Computed values

We ran DFT (PBEsol) on Cl on the S site (site 2 of 2) in ordered CdS$_{0.4}$Se$_{0.2}$Te$_{0.4}$ [Cm] (1 of 6 replaced) and found that its substitution energy is 0.35 eV.

When Ge substituting for N in a sheet of BN (1 in 16) is calculated with SevenNet-0 (machine-learned potential), the substitution energy is 7.02 eV.

We ran DFT (r2SCAN) on Na on the Hf site in HfZrC [Pmn2$_1$] (1 of 8 replaced) and found that its substitution energy is 3.69 eV.

We ran rev-vdW-DF2 on As substituting for Te in WMoSe3Te [P3m1] (1 in 4) and found that its substitution energy is 0.49 eV.

We ran MACE-MPA-0 (machine-learned potential) on In on a lattice site in hcp gold [P6$_3$/mmc] (1 of 36 replaced) and found that its substitution energy is -0.49 eV.

When Ru substituting for Co in fluorite-type CoSi2 [Fm-3m] (1 in 8) is calculated with DFT (PBEsol), the substitution energy is 0.99 eV.

We ran PBE+D3 on Bi on the Pb site in 4H-plumbous iodide (1 of 8 replaced) (remark: doubtful: it includes the strain energy of another functional's geometry) and found that its substitution energy is 1.95 eV.

We ran PBE+D3(BJ) on Mg on the In site (next to 4 As) in In$_2$Ga$_4$P$_3$As$_3$ [P3m1] (1 of 6 replaced) (remark: doubtful: it includes the strain energy of another functional's geometry) and found that its substitution energy is -0.44 eV.

We ran r2SCAN+rVV10 on Sb on the Te site (site 2 of 4) in TaW$_3$Se$_4$Te$_4$ [P3m1] (1 of 12 replaced) and found that its substitution energy is 1.26 eV.

We ran DFT-LDA on Sc substituting for Hf in D023 HfAl3 [I4/mmm] (1 in 10) and found that its substitution energy is -0.20 eV.

We ran PET-OMat-S (machine-learned potential) on S on the B site in BC$_2$N [Pmm2] (1 of 8 replaced) and found that its substitution energy is 9.44 eV.

When Cl on the O site in scheelite-type hafnium germanate (1 of 16 replaced) is calculated with DFT (PBE) (remark: doubtful: it includes the strain energy of another functional's geometry), the substitution energy is 5.40 eV.